DFT results

compound	symmetry	system	functional	CBM depth below vacuum [eV]
ordered Ga0.5Al0.5Sb(100) surface	Pmn2_1	17.3 Å thick film	DFT (r2SCAN)	3.87
Pt3SSe3Te2	Cm	(010) surface, 3.9 Å film	DFT (r2SCAN)	4.45